Computed values

| Formula | Symmetry | Case | Method | Remark | Result |
|---|---|---|---|---|---|
| ZrSi2 | Cmcm | Ru solute, chemical potentials bounded by the elemental phases or spontaneous vacancy formation, competing compounds not considered | PBEsol on r²SCAN geometries | the same calculation in r2SCAN missed its lab check | equilibrium activation energy for diffusion by the Zr vacancy mechanism, relative to its most stable site (Zr-rich limit) 10.58 eV; activation energy for Zr-vacancy-mediated diffusion at equilibrium under Si-rich conditions, referenced to the most stable site 6.02 eV |
| ZrN | Fm-3m | Ir solute, chemical potentials bounded by the elemental phases or spontaneous vacancy formation, competing compounds not considered | r2SCAN meta-GGA | this method missed its lab check | equilibrium activation energy for diffusion by the Zr vacancy mechanism, relative to its most stable site (Zr-rich limit) 7.00 eV; activation energy for N-vacancy-mediated diffusion at equilibrium under Zr-rich conditions, referenced to the most stable site 3.35 eV; activation energy for Zr-vacancy-mediated diffusion at equilibrium under N-rich conditions, referenced to the most stable site 2.52 eV; equilibrium activation energy for diffusion by the N vacancy mechanism, relative to its most stable site (N-rich limit) 7.73 eV |
| ZrC | Fm-3m | dissolved Cd, rich limits set by the pure elements or spontaneous vacancies, ignoring other compounds | RPBE on r²SCAN geometries | the same calculation in r2SCAN missed its lab check; this route is in doubt | equilibrium activation energy for diffusion by the Zr vacancy mechanism, relative to its most stable site (Zr-rich limit) 9.94 eV; activation energy for Zr-vacancy-mediated diffusion at equilibrium under C-rich conditions, referenced to the most stable site 7.41 eV |